Computed values

a-InGaZnO4 (cooling rate 3 K/ps), O atom (bonded to 1 Ga and 2 Zn; 2.87 Å from the defect) at interstitial H (charge -1; as a hydroxyl; nearest metals Ga at 2.4 Å, Zn at 2.5 Å, Zn at 2.9 Å, Zn at 2.9 Å and Ga at 3.1 Å) by LAK on r2SCAN geometries (remark: such values missed their lab check; a learned potential made the glass; metals trap two of the electrons, and in HSE06 such forms are almost never as stable as charge +1) => ¹⁷O quadrupolar coupling constant C_Q 4.84 MHz